{"compound": "amorphous Ta2O5 with 4.7 OH per nm²", "system": "reaction Hf(NMe2)4 → HfC8H24N4(H2)* (in which the surface's O-H bond parts, with what it took from the surface in brackets; Hf(NMe2)4 = tetrakis(dimethylamido)hafnium) at a full inhibitor layer of trimethoxy(propyl)silane (bound by Si(nPr)(OMe)3 + H* → SiC5H13O2* + CH4O; 1.6 per nm²), less one molecule per cell,, 1.27 nm² cell, gas at 10 Pa", "method": "transition-state theory on HSE06-D3(BJ)//r2SCAN+rVV10", "remark": "not checked against measurements; one patch of a glass that a learned potential made; the product can fall back, so it assumes a further step that takes 1 s; the slab has a lower form; with estimated vibrations", "log10 of the net rate per site in s⁻¹, ignoring competing reactions (150 °C)": -1.7, "log10 of the net rate per site in s⁻¹, ignoring competing reactions (250 °C)": -5.2, "log10 of the net rate per site in s⁻¹, ignoring competing reactions (350 °C)": -7.6}